{"formula": "ordered W0.5Mo0.5O2", "sg": "Pnc2", "xc": "GGA-PBEsol", "enthalpy of formation [eV atom⁻¹]": -2.02}
{"formula": "SrGe2", "sg": "I4/mmm", "xc": "optB88-vdW", "enthalpy of formation [eV atom⁻¹]": -0.35}
{"formula": "Ti2ZrMoSi4", "sg": "Pmm2", "xc": "DFT-LDA", "enthalpy of formation [eV atom⁻¹]": -0.48}
{"formula": "SnSi5", "sg": "P3m1", "xc": "DFT-LDA", "enthalpy of formation [eV atom⁻¹]": 0.11}
{"formula": "HfSn3O6", "sg": "P4/mmm", "xc": "GGA-PBEsol", "enthalpy of formation [eV atom⁻¹]": -1.95}
{"formula": "Sr2CrO4", "sg": "Fmmm", "xc": "WC", "remark": "not the ground state; doubtful: it includes the strain energy of another functional's geometry", "enthalpy of formation [eV atom⁻¹]": -2.78}
{"formula": "Fe3SnSi", "sg": "R3m", "xc": "GGA-PBE", "enthalpy of formation [eV atom⁻¹]": -0.07}
{"formula": "Cs2Pb2Cl3Br3", "sg": "P-4m2", "xc": "PBEsol+D3", "remark": "doubtful: it includes the strain energy of another functional's geometry", "enthalpy of formation [eV atom⁻¹]": -1.75}
{"formula": "Cs3B2V3O12", "sg": "P-62m", "xc": "PBE+U", "enthalpy of formation [eV atom⁻¹]": -2.28}
{"formula": "CaZrPd2Pb", "sg": "Cmmm", "xc": "rSCAN", "remark": "doubtful: it includes the strain energy of another functional's geometry", "enthalpy of formation [eV atom⁻¹]": -0.62}
{"formula": "CdO", "sg": "Fm-3m", "xc": "DFT-LDA", "remark": "doubtful: it includes the strain energy of another functional's geometry", "enthalpy of formation [eV atom⁻¹]": -1.14, "lab value": "formation enthalpy -60.86 kcal/mol (cubic, 298 K)"}
{"formula": "ordered Ta0.5Nb0.5C", "sg": "P-6", "xc": "GGA-PBE", "enthalpy of formation [eV atom⁻¹]": -0.16}